Calculations on intermetallic TaNbW2 (space group P4/mmm, #123) with r²SCAN yield an average volume per atom of 17 A^3/atom.

Calculations on intermetallic Co3Pt12Zn (space group P4/mmm, #123) with r²SCAN yield an average volume of cobalt atoms by Bader partitioning of 9.7 Å3, an average volume of platinum atoms by Bader partitioning of 16.2 Å3 and an average volume of zinc atoms by Bader partitioning of 9.7 Å3.

Calculations on Ni16Si7Zr6 G-phase with r²SCAN yield a shear modulus μ of 109 GPa, a modulus of elasticity of 278 GPa, a lateral contraction ratio ν of 0.27, a ρ_calc of 7.57 g/cm3, a modulus of hydrostatic compression of 205 GPa and an A^U of 0.02.

With r2SCAN+rVV10, we obtain for MnFeSe2 (space group P-4m2) a total magnetic moment per atom of 0.0 μB/atom.

Calculations on B4Ba3H12O3 (space group Cmc21, #36) with r²SCAN yield an E_hull of 0.0 meV/atom, a cohesive energy of 4.18 eV per atom and a ρ_calc of 2.96 g/cm3.

With r2SCAN+U, we obtain for CaMg6VO8 (space group P4/mmm) a shortest Mg–O distance of 2.02 Å, a shortest Ca–O distance of 2.16 Å and a shortest V–O distance of 2.16 Å.

Calculations on ZrFe3Ge2 (space group P63/mmc) with r²SCAN yield a total magnetic moment per atom of 0.0 μB/atom.

With r²SCAN, we obtain for the yttrium iridium sulfide Y7Ir2S2 (space group Imm2, #44) an interband imaginary permittivity ε″ at 0.5 eV of 45, an interband imaginary permittivity ε″ at 0.75 eV of 37, an interband imaginary permittivity ε″ at 1 eV of 35, an interband imaginary permittivity ε″ at 1.25 eV of 24, an interband imaginary permittivity ε″ at 1.5 eV of 19 and an interband imaginary permittivity ε″ at 2 eV of 12.

Calculations on intermetallic Sc3Mg3Pt2Au (space group P-62m, #189) with r²SCAN yield an elastic tensor component C11 of 108 GPa, an elastic tensor component C12 of 98.3 GPa, an elastic tensor component C13 of 89.7 GPa, an elastic tensor component C33 of 107 GPa and an elastic tensor component C44 of 34.4 GPa.

With r2SCAN+rVV10, we obtain for CmH2At (space group R-3m, #166) an average volume per atom of 19 A^3/atom.

With r2SCAN + SOC, we obtain for CuAu-ordered InGaP2 (space group P-4m2) a VB spin splitting of 0.00 meV and a spin splitting of the conduction band of 0.00 meV.

Calculations on CaScAs (space group I4/mmm) with r²SCAN yield an E_form of -1.1 eV per atom.

With r²SCAN, we obtain for intermetallic Ni14IrGa (space group Amm2, #38) an average volume of nickel atoms by Bader partitioning of 10.7 Å3, an average volume of iridium atoms by Bader partitioning of 16.1 Å3 and an average volume of gallium atoms by Bader partitioning of 10.3 Å3.

With r²SCAN, we obtain for Au2ZnSn2 (space group P21/m) a density of states at the Fermi energy of 0.34 per eV per atom.

Calculations on NSc2Si2Y2 (space group I4/mmm, #139) with r²SCAN yield a Vzz(Si) of -0.64 ×10²¹ V/m², an EFG asymmetry parameter η at the Si site of 0.00, a Vzz(N) of 2.72 ×10²¹ V/m², an EFG asymmetry parameter η at the N site of 0.00, a magnitude of e²qQ/h at the N site of 1.35 MHz and a frequency of the uppermost N NQR line of 1.01 MHz.

With r2SCAN+U, we obtain for the manganese indium fluoride MnIn2F4 (space group I4/mmm, #139) an E_form of -2.2 eV per atom.

With r²SCAN, we obtain for intermetallic MgRh4Ir3 (space group C2/m, #12) a shortest Ir–Ir distance of 2.66 Å, a shortest Rh–Ir distance of 2.66 Å, a shortest Rh–Rh distance of 2.67 Å and a shortest Mg–Rh distance of 2.71 Å.

Calculations on the lithium cobalt platinum oxide Li4CoPtO6 (space group C2, #5) with r2SCAN+U yield a conduction-band effective mass at 7° from [101] of 0.94 m₀, a b-axis electron effective mass of 1.9 m₀ and a conduction-band effective mass at 6° from [10−1] of 7.3 m₀.

With r2SCAN+rVV10, we obtain for BaAu2SnSe4 (space group I222) a me* along a of 0.35 m₀, an electron effective mass me* along the c direction of 0.51 m₀ and a b-axis electron effective mass of 0.53 m₀.

With r2SCAN + SOC, we obtain for C14H15N3 (space group Cc, #9) a VB spin splitting of 0.00 meV and a spin splitting of the conduction band of 0.00 meV.

With r²SCAN, we obtain for intermetallic CaNi2Ir3 (space group P6/mmm, #191) a Ca 3d PDOS at EF (states/eV/Ca atom) of 0.11, a Ni 3d PDOS at EF (states/eV/Ni atom) of 0.80 and an Ir 5d PDOS at EF (states/eV/Ir atom) of 1.06.

Calculations on intermetallic PdZn3 (space group Pmmn, #59) with r²SCAN yield a bulk resistivity times mean free path along the axis where the product is largest of 14.1 ×10⁻¹⁶ Ω m².

With r2SCAN+U shifted to the HSE06 gap, we obtain for Ba2AlUO6 (space group Fm-3m) a threshold energy for direct absorption of 10 per micrometer of 5.32 eV, a direct absorption coefficient at 589 nm of 0.00 per μm and a η_max of an ideal 0.5 μm thick solar cell (direct transitions only) of 0.0 %.

Calculations on intermetallic CrZn2Al8 (space group C2/m, #12) with r²SCAN yield a Cr 3d PDOS at EF (states/eV/Cr atom) of 0.73, a Zn 3d PDOS at EF (states/eV/Zn atom) of 0.015 and an Al 3p PDOS at EF (states/eV/Al atom) of 0.24.